Simulation summary

PET-OMat-S (machine-learned potential) gives V3WP4 (Pm, no. 6) an arithmetic mean of the Voigt and Reuss shear moduli of 115.2 GPa, an aggregate Young's modulus Y (VRH) of 284.8 GPa, a Poisson's ratio from the Hill-averaged bulk and shear moduli of 0.236, an aggregate compressional wave velocity V_P of 6.924 km s⁻¹, a v_t (polycrystal) of 4.070 km s⁻¹ and a θ_D from the mean sound velocity of 560.7 K.
SevenNet-l3i5 (machine-learned potential) predicts that BaSrMgGa2Bi4 (Cm) has an arithmetic mean of the Voigt and Reuss shear moduli of 6.55 GPa, an aggregate Young's modulus Y (VRH) of 18.21 GPa, a Poisson's ratio from the Hill-averaged bulk and shear moduli of 0.390, an aggregate compressional wave velocity V_P of 2.268 km s⁻¹, a v_t (polycrystal) of 0.964 km s⁻¹ and a θ_D from the mean sound velocity of 102.1 K.
PET-MAD-S 1.6 (machine-learned potential) gives Ga2Au2Sn (P3m1) an arithmetic mean of the Voigt and Reuss shear moduli of 4.37 GPa, an aggregate Young's modulus Y (VRH) of 12.87 GPa, a second-order elastic constant C11 of 83.67 GPa, a second-order elastic constant C12 of 69.80 GPa, a second-order elastic constant C13 of 70.60 GPa and a second-order elastic constant C33 of 86.34 GPa.
PET-OMat-S (machine-learned potential) predicts that Al3CuAg2Mo2 (P4mm, no. 99) has an arithmetic mean of the Voigt and Reuss shear moduli of 47.97 GPa, an aggregate Young's modulus Y (VRH) of 128.5 GPa, a second-order elastic constant C11 of 174.7 GPa, a second-order elastic constant C12 of 143.7 GPa, a second-order elastic constant C13 of 96.81 GPa and a second-order elastic constant C33 of 179.3 GPa.
MACE-MPA-0 (machine-learned potential) gives IrVSi (P-62m, no. 189) an arithmetic mean of the Voigt and Reuss shear moduli of 98.93 GPa, an aggregate Young's modulus Y (VRH) of 258.3 GPa, a second-order elastic constant C11 of 353.8 GPa, a second-order elastic constant C12 of 144.0 GPa, a second-order elastic constant C13 of 175.0 GPa and a second-order elastic constant C33 of 296.2 GPa.
PET-OMat-S (machine-learned potential) gives PdFe2Ti3 (P4/mmm, no. 123) an arithmetic mean of the Voigt and Reuss shear moduli of 60.35 GPa, an aggregate Young's modulus Y (VRH) of 161.7 GPa, a second-order elastic constant C11 of 287.3 GPa, a second-order elastic constant C12 of 88.25 GPa, a second-order elastic constant C13 of 128.5 GPa and a second-order elastic constant C33 of 248.6 GPa.
DFT (PBEsol) predicts that Ti6Ga2O (Fm-3m) has an arithmetic mean of the Voigt and Reuss shear moduli of 56.81 GPa, an aggregate Young's modulus Y (VRH) of 151.2 GPa, a second-order elastic constant C11 of 183.0 GPa, a second-order elastic constant C12 of 131.7 GPa, a second-order elastic constant C44 of 96.03 GPa and a Poisson's ratio from the Hill-averaged bulk and shear moduli of 0.331.
MACE-MPA-0 (machine-learned potential) predicts that Pb3Cd3SeTe5 (Cm) has an arithmetic mean of the Voigt and Reuss shear moduli of 8.84 GPa, an aggregate Young's modulus Y (VRH) of 22.41 GPa, a Poisson's ratio from the Hill-averaged bulk and shear moduli of 0.267, an aggregate compressional wave velocity V_P of 2.011 km s⁻¹, a v_t (polycrystal) of 1.134 km s⁻¹ and a θ_D from the mean sound velocity of 116.3 K.
rev-vdW-DF2 predicts that CS2 (Pa-3) has an arithmetic mean of the Voigt and Reuss shear moduli of 3.06 GPa, an aggregate Young's modulus Y (VRH) of 7.97 GPa, a second-order elastic constant C11 of 9.41 GPa, a second-order elastic constant C12 of 5.24 GPa and a second-order elastic constant C44 of 3.97 GPa.
MACE-MPA-0 (machine-learned potential) gives Cd3NiPdPtZr3 (P-62m, no. 189) an arithmetic mean of the Voigt and Reuss shear moduli of 29.92 GPa, an aggregate Young's modulus Y (VRH) of 82.65 GPa, a second-order elastic constant C11 of 155.6 GPa, a second-order elastic constant C12 of 105.1 GPa, a second-order elastic constant C13 of 103.3 GPa and a second-order elastic constant C33 of 122.9 GPa.
r2SCAN meta-GGA predicts that Ca2CdO3 (P-3m1) has an arithmetic mean of the Voigt and Reuss shear moduli of 66.37 GPa, an aggregate Young's modulus Y (VRH) of 169.4 GPa, a second-order elastic constant C11 of 222.8 GPa, a second-order elastic constant C12 of 82.26 GPa and a second-order elastic constant C13 of 79.67 GPa.
DFT (PBEsol) gives Cu2GeSeS2 (Cc, no. 9) an arithmetic mean of the Voigt and Reuss shear moduli of 33.03 GPa, an aggregate Young's modulus Y (VRH) of 87.01 GPa, a Poisson's ratio from the Hill-averaged bulk and shear moduli of 0.317, an aggregate compressional wave velocity V_P of 4.961 km s⁻¹, a v_t (polycrystal) of 2.567 km s⁻¹ and a θ_D from the mean sound velocity of 321.0 K.
MACE-MPA-0 (machine-learned potential) gives PuCsCO5 (P63/mmc, no. 194) an arithmetic mean of the Voigt and Reuss shear moduli of 18.00 GPa, an aggregate Young's modulus Y (VRH) of 45.73 GPa, a second-order elastic constant C11 of 96.57 GPa, a second-order elastic constant C12 of 54.37 GPa, a second-order elastic constant C13 of 13.00 GPa and a second-order elastic constant C33 of 26.36 GPa.
In the lab, SnSe (Pnma) shows a shear modulus of 9.7 GPa (ultrasonic pulse echo) and a Poisson's ratio of 0.37 (ultrasonic pulse echo). In the lab, SnSe (α, Pnma) shows a Young's modulus of 39 GPa. rev-vdW-DF2 predicts that beta-SnSe (Cmcm) has an arithmetic mean of the Voigt and Reuss shear moduli of 19.11 GPa, an aggregate Young's modulus Y (VRH) of 48.66 GPa, a relative energy E_rel (reference: Pnma structure) of 4.59 meV/atom and a Poisson's ratio from the Hill-averaged bulk and shear moduli of 0.273.
PET-OMAD-S (machine-learned potential) predicts that ordered In2S0.5Se2.5 (C2/m, no. 12) has an arithmetic mean of the Voigt and Reuss shear moduli of 21.21 GPa, an aggregate Young's modulus Y (VRH) of 54.25 GPa, a Poisson's ratio from the Hill-averaged bulk and shear moduli of 0.279, an aggregate compressional wave velocity V_P of 3.425 km s⁻¹, a v_t (polycrystal) of 1.896 km s⁻¹ and a θ_D from the mean sound velocity of 215.2 K.
PET-OMAD-S+D3(BJ) (machine-learned potential) predicts that Hf3TeS5 (P31m, no. 157) has an arithmetic mean of the Voigt and Reuss shear moduli of 31.75 GPa, an aggregate Young's modulus Y (VRH) of 76.45 GPa, a second-order elastic constant C11 of 125.9 GPa, a second-order elastic constant C12 of 21.88 GPa, a second-order elastic constant C13 of 14.50 GPa and a second-order elastic constant C33 of 59.64 GPa.
SevenNet-0 (machine-learned potential) predicts that TaHfScO6 (P-31c, no. 163) has an arithmetic mean of the Voigt and Reuss shear moduli of 72.39 GPa, an aggregate Young's modulus Y (VRH) of 187.5 GPa, a second-order elastic constant C11 of 303.4 GPa, a second-order elastic constant C12 of 140.9 GPa, a second-order elastic constant C13 of 103.0 GPa and a second-order elastic constant C33 of 162.6 GPa.
MACE-MPA-0 (machine-learned potential) gives Ni4Co3Fe3 (P3m1, no. 156) an arithmetic mean of the Voigt and Reuss shear moduli of 69.86 GPa, an aggregate Young's modulus Y (VRH) of 185.2 GPa, a second-order elastic constant C11 of 277.1 GPa, a second-order elastic constant C12 of 147.1 GPa, a second-order elastic constant C13 of 98.07 GPa and a second-order elastic constant C33 of 354.8 GPa.
PET-OMat-S (machine-learned potential) gives BiZn2Pd8 (C2/m, no. 12) an arithmetic mean of the Voigt and Reuss shear moduli of 35.48 GPa, an aggregate Young's modulus Y (VRH) of 97.82 GPa, a Poisson's ratio from the Hill-averaged bulk and shear moduli of 0.379, an aggregate compressional wave velocity V_P of 4.016 km s⁻¹, a v_t (polycrystal) of 1.774 km s⁻¹ and a θ_D from the mean sound velocity of 236.8 K.
PET-MAD-S 1.6 (machine-learned potential) gives Bi4Sc5S (Immm, no. 71) an arithmetic mean of the Voigt and Reuss shear moduli of 39.22 GPa, an aggregate Young's modulus Y (VRH) of 97.33 GPa, a Poisson's ratio from the Hill-averaged bulk and shear moduli of 0.241, an aggregate compressional wave velocity V_P of 4.002 km s⁻¹, a v_t (polycrystal) of 2.338 km s⁻¹ and a θ_D from the mean sound velocity of 263.0 K.
MACE-MPA-0 (machine-learned potential) predicts that Mn5PdCo6 (Cmmm) has an arithmetic mean of the Voigt and Reuss shear moduli of 74.36 GPa, an aggregate Young's modulus Y (VRH) of 194.1 GPa, a Poisson's ratio from the Hill-averaged bulk and shear moduli of 0.305, an aggregate compressional wave velocity V_P of 5.625 km s⁻¹, a v_t (polycrystal) of 2.978 km s⁻¹ and a θ_D from the mean sound velocity of 431.4 K.
SevenNet-l3i5 (machine-learned potential) predicts that SnGa2MgN4 (Pmm2, no. 25) has an arithmetic mean of the Voigt and Reuss shear moduli of 69.70 GPa, an aggregate Young's modulus Y (VRH) of 179.5 GPa, a Poisson's ratio from the Hill-averaged bulk and shear moduli of 0.287, an aggregate compressional wave velocity V_P of 6.595 km s⁻¹, a v_t (polycrystal) of 3.601 km s⁻¹ and a θ_D from the mean sound velocity of 507.6 K.
SevenNet-0 (machine-learned potential) predicts that Na4LiI5 (R-3m) has an arithmetic mean of the Voigt and Reuss shear moduli of 6.58 GPa, an aggregate Young's modulus Y (VRH) of 17.21 GPa, a second-order elastic constant C11 of 20.74 GPa, a second-order elastic constant C12 of 10.60 GPa, a second-order elastic constant C13 of 11.38 GPa and a second-order elastic constant C33 of 26.90 GPa.
r2SCAN meta-GGA predicts that CuZn3Se4 (P-43m, no. 215) has an arithmetic mean of the Voigt and Reuss shear moduli of 21.55 GPa, an aggregate Young's modulus Y (VRH) of 58.38 GPa, a second-order elastic constant C11 of 83.50 GPa, a second-order elastic constant C12 of 58.73 GPa, a second-order elastic constant C44 of 31.21 GPa and a Poisson's ratio from the Hill-averaged bulk and shear moduli of 0.355.